TiPtSiGe (space group Pmc2_1), (001) in-plane biaxial strain of +4.5%, no out-of-plane cell relaxation by PBE => density of states N(E) averaged over approximately EF ± 0.2 eV 0.626 states/eV per atom, strain-induced change in total energy 49.72 meV per atom, direction-averaged in-plane stress σip (positive for tension) 9.989 GPa
Hg2Sn2S3Te (space group Pmmm) by BLYP => density of states N(E) averaged over approximately EF ± 0.2 eV 0.276 states/eV per atom
CuBiTeSe (space group Pmc2_1), +1% (100) biaxial strain by PBE (remark: doubtful) => density of states N(E) averaged over approximately EF ± 0.2 eV 0.094 states/eV per atom
TiTaMoSi6 (space group P2) by LDA => density of states N(E) averaged over approximately EF ± 0.2 eV 0.332 states/eV per atom